1. a-SiO<sub>2</sub> at a surface coverage of 4.1 OH/nm², reaction (O)2ZrCl2* + H2O → (O)2ZrCl(OH)* + HCl (co-reactant's ligand exchange; following O-H* + ZrCl4 → O-ZrCl3* + HCl and then O-H* + O-ZrCl3* → (O)2ZrCl2* + HCl; the grafted Zr is bonded to two O and one OH of the surface), lateral cell size 1.45 nm²: r²SCAN+rVV10 (remark: not checked against measurements; one patch of a glass that a learned potential made) reaction energy (from the separated reactants to the separated products) 0.40 eV, reaction energy (from the separated reactants to the separated products, at the best site found) 0.27 eV, reaction energy (from the separated reactants to the adsorbed products, before desorption) -0.20 eV, desorption energy of the gaseous product 0.60 eV
2. amorphous Zn2SiO4, reaction Si-O + NH3 → Si-NH2 + H-O of one molecule with one Si-O bond, lowest found in a search over such bonds: r²SCAN on r²SCAN+rVV10 geometries (remark: the same calculation in r2SCAN+rVV10 missed its lab check on reaction energies; a learned potential made the glass; the search is unsure in glasses with a metal) reaction energy (from the free gas and the empty glass, negative if favourable) -0.07 eV
3. dissociation of adsorbed CHCCHO into adsorbed CHCCH and O on Rh(100): optB88-vdW//rev-vdW-DF2 (remark: not checked against measurements) reaction energy (each species adsorbed separately) 0.20 eV
4. hydrogen transfer from adsorbed TaH<sub>3</sub> to the N-terminated ε-TaN(10-11) surface to form adsorbed TaH<sub>2</sub>: rev-vdW-DF2 (remark: this method puts whole depositions too far uphill) reaction energy (each species adsorbed separately) -0.30 eV